Simulation summary

| formula | symmetry | system | measured | functional | result |
|---|---|---|---|---|---|
| cubic caesium lead chloride | - | - | - | M06-SX | computed Eg (direct) 3.190 eV |
| AgAlSe2 | P63/mmc | - | AgAlSe2 (chalcopyrite, I-42d): band gap = 2.55 eV | DSH | computed Eg (direct) 2.224 eV |
| InGa3AlSb5 | R3m | +2% biaxial strain in the (0001) plane | - | HISS | computed Eg (direct) 0.635 eV; E_strained − E_unstrained 9.328 meV/atom; average in-plane stress (σxx + σyy)/2 (tensile > 0) 2.453 GPa |
| LiRhS2 | P-3m1 | +1.5% shear strain between [0001] and [1-100] | - | LDA | computed Eg (direct) 1.006 eV |
| ordered GaP0.75As0.25 | Pmm2, no. 25 | - | - | sX-LDA | computed Eg (direct) 1.765 eV |
| Ge3O4 | Pbam | - | - | HSE | computed Eg (direct) 2.369 eV |
| tetragonal zircon bismuth vanadium tetraoxide | - | +2.25% biaxial strain in the (001) plane | - | HISS | computed Eg (direct) 4.635 eV; E_strained − E_unstrained 8.280 meV/atom; average in-plane stress (σxx + σyy)/2 (tensile > 0) 3.932 GPa |
| ordered In0.25Al0.75P | Pmm2, no. 25 | on the lattice of InAl3As4 | - | HISS | computed Eg (direct) 2.645 eV |
| Na3AlGa2O6 | C2/m, no. 12 | - | - | CAM-B3LYP | computed Eg (direct) 9.038 eV |
| Mg2CdSe2Te | Cmc21, no. 36 | - | - | WC | computed Eg (direct) 1.857 eV |
| Li3NbO4 | I4/mmm | at 3 GPa | - | GGA-PBEsol | computed Eg (direct) 1.180 eV |
| clausthalite (lead monoselenide) | - | - | smallest direct gap = 0.29 eV (rocksalt, 300 K, direct) | LDA | computed Eg (direct) 0.260 eV |